{"compound": "magnesium silicon phosphide (MgSiP₂)", "space_group": "P3m1, no. 156", "method": "PET-OMat-S (machine-learned potential)", "remark": "without LO-TO splitting", "highest zone-center phonon frequency [cm⁻¹]": 507}
{"compound": "gallium(II) sulfide (GaS)", "system": "sheet, +3% uniaxial strain in its plane, at right angles to a shortest lattice vector", "method": "PET-OMAD-S (machine-learned potential)", "remark": "without LO-TO splitting", "highest zone-center phonon frequency [cm⁻¹]": 348}